compound; symmetry; functional; result
Ag2CdZn; Fm-3m; r2SCAN meta-GGA; formation energy -0.02 eV per atom
K2TiS3; C2/m; DFT (PBE); "density 2.54 g/cm³; energy above competing phases 118 meV/atom; cohesive energy 3.97 eV/atom"
ZnGaSbTe; P3m1; r2SCAN+rVV10; volume 28.4 Å³ per atom
VMnNi2Sb2; P-4m2; DFT (PBE); volume 17.2 Å³ per atom